Simulation summary

compound	space group	theory	lowest zone-centre optic mode frequency (negative when imaginary) [1/cm]
Ba₄CaSn₅O₁₅	P4/mmm, no. 123	MACE-MPA-0 (machine-learned potential)	-127.0